* TaNb₂Rh₃ (space group P4/mmm, no. 123), neutral oxygen at an interstitial site (Oᵢ), 24-atom supercell, elemental reference states: HSE06 (remark: doubtful: it includes the strain energy of another functional's geometry) formation energy -2.61 eV
* ordered In₀.₁₂₅Ga₀.₈₇₅Sb (space group Pmm2, no. 25), neutral antisite indium on the gallium sublattice (In_Ga) (site 3 of 5), 32-atom supercell, elemental reference states: HSE06 (remark: doubtful: it includes the strain energy of another functional's geometry) formation energy 0.17 eV
* Ru₅Pt₃ (space group Cmm2, no. 35), neutral ruthenium vacancy defect (Vac_Ru) (next to 4 Pt and 8 Ru), Ru-rich limit, 32-atom supercell: SevenNet-l3i5 (machine-learned potential) formation energy 1.02 eV
* Sb₃AsS₆, neutral antisite arsenic on the antimony sublattice (As_Sb) (3-fold site) in a sheet, 40-atom supercell, elemental reference states: HSE06 (remark: doubtful: it includes the strain energy of another functional's geometry) formation energy 0.31 eV
* Hf₂ZrRhAu₂Al₃ (space group Amm2, no. 38), neutral antisite hafnium on the gold sublattice (Hf_Au), 36-atom supercell, elemental reference states: r2SCAN+SOC (remark: doubtful: it includes the strain energy of another functional's geometry) formation energy 3.74 eV
* Fr₄AuCl₃ (space group Cmmm, no. 65), neutral chlorine vacancy defect (Vac_Cl) (site 2 of 2), 32-atom supercell, elemental reference states: r²SCAN formation energy 4.49 eV
* Cu₃VS₂Te₂ (space group Cmm2, no. 35), neutral copper vacancy defect (Va_Cu) (site 1 of 2), 32-atom supercell, elemental reference states: HSE06 (remark: doubtful: it includes the strain energy of another functional's geometry) formation energy 1.44 eV
* Ac₂CoCuO₆ (space group C2/m, no. 12), neutral oxygen vacancy defect (Vac_O) (site 1 of 2), 40-atom supercell, elemental reference states: r²SCAN (remark: doubtful) formation energy 2.07 eV
* Mg3Zn4O7 (space group Imm2), neutral Zn vacancy (site 1 of 2), 28-atom cell, from the pure elements: PBEsol+D3(BJ) (remark: doubtful: it includes the strain energy of another functional's geometry) formation energy 6.53 eV
* La₅Ag₂Zn (space group I4/mcm, no. 140), neutral zinc vacancy defect (Vac_Zn), 32-atom supercell, elemental reference states: HSE06 (remark: doubtful: it includes the strain energy of another functional's geometry) formation energy 1.07 eV
* In₂GaN₃ (space group P4̄m2, no. 115), neutral indium vacancy defect (Vac_In) (site 2 of 3), 48-atom supercell, elemental reference states: MACE-MPA-0+D3(BJ) (machine-learned potential) formation energy 5.24 eV
* ordered PtS₀.₈SeTe₀.₂ (space group P3m1, no. 156), neutral platinum vacancy defect (Vac_Pt) (site 2 of 5), 45-atom supercell, elemental reference states: rVV10 formation energy 2.92 eV
* ordered In₀.₅Ga₀.₅P₀.₅As₀.₅ (space group R3m, no. 160), neutral arsenic vacancy defect (Vac_As) (site 2 of 4), 48-atom supercell, elemental reference states: GGA-PBEsol (remark: doubtful) formation energy 1.88 eV
* GeSi₅ (space group P6̄m2, no. 187), neutral oxygen at an interstitial site (Oᵢ), Si-rich limit, 48-atom supercell: BLYP (remark: doubtful: it includes the strain energy of another functional's geometry) formation energy -2.04 eV
* CoAg₂CuSn₄ (space group P2/m, no. 10), neutral antisite cobalt on the silver sublattice (Co_Ag) (next to 2 Co and 6 Sn), 32-atom supercell, elemental reference states: LDA (remark: doubtful: it includes the strain energy of another functional's geometry) formation energy 0.50 eV
* barium hafnium sulfide (space group Cmcm, no. 63), neutral barium vacancy defect (Vac_Ba), 30-atom supercell, elemental reference states: LDA (remark: doubtful: it includes the strain energy of another functional's geometry) formation energy 6.45 eV